DFT results

GaAl5As6 in C2/m, (100) surface, 6.7 Å film / LDA (remark: doubtful: it includes the strain energy of another functional's geometry) / surface energy 0.79 J m-2
rhombohedral HgMnTe$_{2}$ in R3m, (11-20) surface plane, film 9.1 angstroms in thickness / GGA-PBEsol (remark: not the ground state) / surface energy 0.27 J m-2